Crystal	System	Theory	Result
one H2S molecule on free-standing graphene with a six-atom hole (one ring) whose 6 rim atoms are replaced by O	at the transition state for passing through	r2SCAN+rVV10	distance of its centre of mass from the sheet's mid-plane 0.05 Å; lateral distance of its centre of mass from the defect's centre 0.16 Å; acute angle between the line from the molecule's S to the mean of its H and the sheet's normal 78 degrees; Bader charge of the molecule 0.01 e; shortest distance from the molecule's H to the sheet's O 1.77 Å; shortest distance from the molecule's S to the sheet's O 2.68 Å
one HCl molecule on free-standing monolayer h-BN with a six-atom hole (one ring) whose 6 rim atoms each carry one H	at the transition state for passing through	r2SCAN+rVV10	distance of its centre of mass from the sheet's mid-plane 0.47 Å; lateral distance of its centre of mass from the defect's centre 0.26 Å; acute angle between the line from the molecule's Cl to its H and the sheet's normal 49 degrees; Bader charge of the molecule 0.00 e; shortest distance from the molecule's Cl to the sheet's H 2.19 Å; shortest distance from the molecule's H to the sheet's H 1.68 Å